{"compound": "amorphous SiO2 with 4.1 Si-CH3 per nm²", "system": "C atom (in C6H10; bonded to 2 H and 2 C; one of 2 alike) of reacted 3-hexyne (turned into C7H13 (with CH3 from the slab, on Si)), coverage 0.69 per nm²", "method": "HSE06 ΔSCF on r2SCAN+rVV10 geometries", "remark": "not checked against measurements; one small patch, and a learned potential made the glass; other products may be lower", "core-level C 1s binding-energy shift (relative to C bonded to 2 H and 2 C in gaseous hexyne) [eV]": -1.84}
{"compound": "Ru(0001) slab with an ordered (2×2) overlayer of O adatoms in threefold hcp positions (¼ monolayer)", "system": "C atom (in C14H17Ru; bonded to H, 2 C and Ru, and to Ru of the surface) of the adsorbed product of the step Ru(EtCp)2 → C14H17Ru* + H* (Ru(EtCp)2 dissociates at a C-H bond of an ethyl's CH3), at a coverage of 0.99/nm²", "method": "RPBE ΔSCF on r2SCAN+rVV10 geometries", "remark": "not checked against measurements; the product may have lower forms", "core-level C 1s binding-energy shift (relative to C bonded to H, 2 C and Ru in gaseous Ru(EtCp)2, 1.43, 1.43 and 2.18 Å from its heavy neighbours, after adding the adsorbate-free surface's work function) [eV]": -0.20}
{"compound": "Ir(111)-(2×2)-O (θ = 1/4, fcc sites)", "system": "C atom (bonded to 3 H and Pt; 5.4 Å above the adsorbate-free surface's top heavy atom) of intact adsorbed Pt(MeCp)Me3, at a coverage of 0.98/nm²", "method": "r2SCAN ΔSCF on r2SCAN+rVV10 geometries", "remark": "not checked against measurements; a charge-transfer final state, so the main line may lie higher", "core-level C 1s binding-energy shift (relative to C bonded to 3 H and Pt in gaseous Pt(MeCp)Me3, after adding the adsorbate-free surface's work function) [eV]": 0.53, "final-state (screening) part of the C 1s shift (relative to C bonded to 3 H and Pt in gaseous Pt(MeCp)Me3, after adding the adsorbate-free surface's work function) [eV]": -1.81}
{"compound": "OH-terminated m-HfO₂(1̄11) (terminal OH: 2.3 nm⁻², bridging OH: 2.3 nm⁻²)", "system": "C atom (bonded to 4 F) of intact adsorbed CF4, at a coverage of 0.76/nm²", "method": "r2SCAN ΔSCF on r2SCAN+rVV10 geometries", "remark": "not checked against measurements; less sure, as electrons probably drifted into a level that the hole pulls down", "core-level C 1s binding-energy shift (relative to C bonded to 4 F in gaseous CF4) [eV]": -0.76, "final-state (screening) part of the C 1s shift (relative to C bonded to 4 F in gaseous CF4) [eV]": -1.35}
{"compound": "bare α-Al2O3(0001)", "system": "C atom (bonded to H, 2 C and Co; one of 5 alike) of intact adsorbed CoCp(CO)2, coverage 0.73 per nm²", "method": "r2SCAN ΔSCF on r2SCAN+rVV10 geometries", "remark": "not checked against measurements", "core-level C 1s binding-energy shift (relative to C bonded to H, 2 C and Co in gaseous CoCp(CO)2) [eV]": -0.12, "initial-state part of the C 1s shift (relative to C bonded to H, 2 C and Co in gaseous CoCp(CO)2) [eV]": 0.71, "final-state (screening) part of the C 1s shift (relative to C bonded to H, 2 C and Co in gaseous CoCp(CO)2) [eV]": -0.83}
{"compound": "bare TiN(100)", "system": "C atom (bonded to 2 C and O, and to Ti of the surface) of intact adsorbed acetylacetone (enol), coverage 0.86 per nm²", "method": "r2SCAN ΔSCF on r2SCAN+rVV10 geometries", "remark": "not checked against measurements", "core-level C 1s binding-energy shift (relative to C bonded to O and 2 C in gaseous Hacac, 1.31, 1.38 and 1.49 Å from its heavy neighbours, after adding the adsorbate-free surface's work function) [eV]": -4.84, "initial-state part of the C 1s shift (relative to C bonded to O and 2 C in gaseous Hacac, 1.31, 1.38 and 1.49 Å from its heavy neighbours, after adding the adsorbate-free surface's work function) [eV]": -2.22, "final-state (screening) part of the C 1s shift (relative to C bonded to O and 2 C in gaseous Hacac, 1.31, 1.38 and 1.49 Å from its heavy neighbours, after adding the adsorbate-free surface's work function) [eV]": -2.62}
{"compound": "bare (110)-oriented molybdenum surface", "system": "C atom (bonded to 3 H and C) of intact adsorbed acetylacetone (enol), at a coverage of 0.89/nm²", "method": "PBEsol ΔSCF on r2SCAN+rVV10 geometries", "remark": "not checked against measurements", "core-level C 1s binding-energy shift (relative to C bonded to 3 H and C in gaseous Hacac, 1.50 Å from its heavy neighbour, after adding the adsorbate-free surface's work function) [eV]": -1.15}
{"compound": "Si(100)-(2×1) with one OH and one H coadsorbed on each dimer in a non-alternating arrangement along the row", "system": "C atom (in C4F5; bonded to 2 C, and to Si of the surface) of reacted hexafluorobutadiene (split into C4F5 (on Si) and F (on Si)), at a coverage of 0.85/nm²", "method": "r2SCAN ΔSCF on r2SCAN+rVV10 geometries", "remark": "not checked against measurements; other products may be lower", "core-level C 1s binding-energy shift (relative to C bonded to 2 C and F in gaseous C4F6) [eV]": -4.78, "initial-state part of the C 1s shift (relative to C bonded to 2 C and F in gaseous C4F6) [eV]": -2.61, "final-state (screening) part of the C 1s shift (relative to C bonded to 2 C and F in gaseous C4F6) [eV]": -2.17}
{"compound": "InGaZnO₄ (amorphous, bare surface)", "system": "C atom (in C9H17N2Zr; bonded to 3 H and N; one of 4 alike) of reacted ZrCp(NMe2)3 (split into C9H17N2Zr (on O and Zn) and C2H6N (on Ga)), at a coverage of 0.86/nm²", "method": "PBEsol ΔSCF on r2SCAN+rVV10 geometries", "remark": "not checked against measurements; one small patch, and a learned potential made the glass; other products may be lower", "core-level C 1s binding-energy shift (relative to C bonded to 3 H and N in gaseous ZrCp(NMe2)3) [eV]": 0.49}
{"compound": "hydroxylated monoclinic ZrO2(-111), with 4.5 bridging OH per nm²", "system": "C atom (in C5H9O2; bonded to 3 H and C; one of 3 alike) of reacted tBuCOOH (split into C5H9O2 (on Zr) and H (on O)), coverage 0.75 per nm²", "method": "PBEsol ΔSCF on r2SCAN+rVV10 geometries", "remark": "not checked against measurements; other products may be lower", "core-level C 1s binding-energy shift (relative to C bonded to 3 H and C in gaseous tBuCOOH) [eV]": -0.94}
{"compound": "HZO", "space_group": "Pc", "system": "carbon–silicon defect pair (C(O)–Si(Hf)), polar orthorhombic phase, Hf and Zr in alternate (001) planes, charge -2, on the O site with 2 Hf at 2.13 to 2.25 Å and 2 Zr at 2.13 to 2.26 Å, atom: C with 1 Si at 1.82 Å, 2 Zr at 2.17 to 2.25 Å and 1 Hf at 2.29 Å, part of the defect", "method": "r2SCAN ΔSCF", "remark": "such values missed their lab check", "core-level C 1s binding-energy shift (relative to C on O's site at charge -2) [eV]": 0.64, "initial-state part of the C 1s shift (relative to C on O's site at charge -2) [eV]": 0.59, "final-state (screening) part of the C 1s shift (relative to C on O's site at charge -2) [eV]": 0.05}